crystal, symmetry, system, method, remark, result
wurtzite gallium(III) nitride, P6_3mc, "Li-Mn pair (Li_Ga–Mn_Ga), charge -2, Cs symmetry, local vibrational mode: the 6th highest of 8, in a phonon gap", DFT-r2SCAN, "its lab check passed, but had no case like this", vibrational frequency in the harmonic approximation 422 cm⁻¹; harmonic frequency with ⁶Li replacing ⁷Li at the defect's Li site 430 cm⁻¹
bare (110)-oriented Mo, -, "band of the up-and-down vibration of H bonded to three Mo (mixed with the in-plane vibration of H bonded to three Mo; one mode per cell) at the reacting site after the step N2H4 → NHNH2* + H* (N2H4 dissociates at a bond to H), A_cell = 1.1 nm²", rev-vdW-DF2, such values missed their lab check in r2SCAN+rVV10; the product may have lower forms, vibrational frequency in the harmonic approximation 1148 cm⁻¹
α-stannous oxide, P4/nmm, "N-vacancy pair (N_O–v_O), charge +1, C1 symmetry, local vibrational mode: the only one", PBEsol at r2SCAN's lattice, "its lab check passed, but had no case like this", vibrational frequency in the harmonic approximation 573 cm⁻¹
"hydroxylated monoclinic HfO2(001), with 7.6 bridging OH per nm²", -, "band of the Mo-Cl stretch of Cl bonded to Mo (one mode per cell) at the reacting site after the step O-H* + MoO2Cl2 → O-MoO2Cl* + HCl, 1.1 nm² cell", rev-vdW-DF2, "such values missed their lab check in r2SCAN+rVV10; the product may have lower forms; less sure, as it couples to atoms that were held", vibrational frequency in the harmonic approximation 313 cm⁻¹
amorphous Si3N4 at surface coverages of 4.3 nm⁻² for NH2 and 4.3 nm⁻² for NH, -, "band of the rock of CH3 bonded to Si (the 3rd highest in wavenumber of 4 such; one mode per cell) at the reacting site after the step N-H* + SiMe3(NMe2) → N-SiMe3* + HNMe2, A_cell = 1.2 nm²", r2SCAN+rVV10, "such values missed their lab check in r2SCAN+rVV10; one small patch, and a learned potential made the glass; the product may have lower forms", vibrational frequency in the harmonic approximation 756 cm⁻¹; harmonic wavenumber after deuteration (H → D) 607 cm⁻¹
a-SiO2 surface at a coverage of 4.1 OH/nm², -, "band of the C-C stretch of CH3 bonded to C (mixed with the C-C stretch of CH2 bonded to C and Si; one mode per cell) at the reacting site after the step O-H* + Si(nPr)Cl3 → O-Si(nPr)Cl2* + HCl, A_cell = 1.5 nm²", DFT-PBEsol, "such values missed their lab check in r2SCAN+rVV10; one small patch, and a learned potential made the glass; the product may have lower forms", vibrational frequency in the harmonic approximation 1033 cm⁻¹
"dimerized Si(100) slab (2×1 reconstruction, one terminal H per dimer atom)", -, "band of the antisymmetric B-H stretch of BH2 bonded to B (one mode per cell) at the reacting site after the step Si-H* + B2H6 → Si-B2H5* + H2, A_cell = 1.2 nm²", r2SCAN+rVV10, the product may have lower forms, vibrational frequency in the harmonic approximation 2674 cm⁻¹; anharmonic wavenumber ν̃_anh (Morse approximation) 2574 cm⁻¹; harmonic wavenumber after deuteration (H → D) 2002 cm⁻¹
bare (0001)-oriented Ru, -, "band of the symmetric C-H stretch of CH3 bonded to N (one mode per cell) at the reacting site after the step NMe2* → NMe* + CH3* (earlier: NMe2 is adsorbed alone), A_cell = 1.0 nm²", r2SCAN+rVV10, such values missed their lab check in r2SCAN+rVV10; the product may have lower forms, vibrational frequency in the harmonic approximation 2980 cm⁻¹; anharmonic wavenumber ν̃_anh (Morse approximation) 2847 cm⁻¹; harmonic wavenumber after deuteration (H → D) 2133 cm⁻¹